- CsRb2NbSe3Te [Cm]: HSE06 hybrid DFT smallest first-neighbour distance of rubidium 3.406 Å, longest Rb–neighbour distance in the first coordination sphere 3.785 Å
- RbK2TlBr4 [P2/m]: r2SCAN meta-GGA smallest first-neighbour distance of rubidium 3.410 Å, longest Rb–neighbour distance in the first coordination sphere 3.413 Å
- Rb2CuAgZn2Se4 [C2/m]: r2SCAN meta-GGA smallest first-neighbour distance of rubidium 3.553 Å, longest Rb–neighbour distance in the first coordination sphere 4.462 Å
- Rb2H2Te [C2/c]: r2SCAN meta-GGA smallest first-neighbour distance of rubidium 3.476 Å, longest Rb–neighbour distance in the first coordination sphere 4.405 Å
- ordered Cs1.5Rb0.5CuP [Pm]: r2SCAN meta-GGA smallest first-neighbour distance of rubidium 3.534 Å, longest Rb–neighbour distance in the first coordination sphere 4.018 Å
- CsRbAl2S4 [C2]: r2SCAN meta-GGA smallest first-neighbour distance of rubidium 3.629 Å, longest Rb–neighbour distance in the first coordination sphere 3.685 Å
- RbKAuAs [P21/m]: r2SCAN meta-GGA smallest first-neighbour distance of rubidium 3.494 Å, longest Rb–neighbour distance in the first coordination sphere 4.313 Å
- CsRb2InBr4 [P2/m]: r2SCAN meta-GGA smallest first-neighbour distance of rubidium 3.403 Å, longest Rb–neighbour distance in the first coordination sphere 3.537 Å
- RbNaMgO2 [C2/c]: r2SCAN meta-GGA smallest first-neighbour distance of rubidium 2.943 Å, longest Rb–neighbour distance in the first coordination sphere 3.240 Å